Computed values

With r2SCAN+rVV10, we obtain for Ba8Sb5Br (I-4) a principal component of the electric field gradient at the bromine site of 0.88 ×10²¹ V/m², an asymmetry parameter of the electric field gradient at Br of 0.00, a size of the Br NMR quadrupolar coupling CQ of 6.61 MHz and a highest Br NQR frequency of 3.30 MHz.

Calculations on YAgSn2 (P4/mmm) with r2SCAN yield a principal component of the electric field gradient at the yttrium site of 0.08 ×10²¹ V/m², an asymmetry parameter of the electric field gradient at Y of 0.00, a principal component of the electric field gradient at the silver site of 0.91 ×10²¹ V/m², an asymmetry parameter of the electric field gradient at Ag of 0.00, a principal component of the electric field gradient at the tin site of 20.6 ×10²¹ V/m² and an asymmetry parameter of the electric field gradient at Sn of 0.56.

Calculations on Li₂CsCl₂F (Cmcm) with r2SCAN+rVV10 yield a principal component of the electric field gradient at the fluorine site of -2.15 ×10²¹ V/m² and an asymmetry parameter of the electric field gradient at F of 0.30.

Calculations on MgTaNi4 (F-43m) with r2SCAN yield a principal component of the electric field gradient at the magnesium site of 0.00 ×10²¹ V/m², a principal component of the electric field gradient at the tantalum site of 0.00 ×10²¹ V/m², a principal component of the electric field gradient at the nickel site of -4.12 ×10²¹ V/m², an asymmetry parameter of the electric field gradient at Ni of 0.00, a size of the Ni NMR quadrupolar coupling CQ of 16.2 MHz and a highest Ni NQR frequency of 8.08 MHz.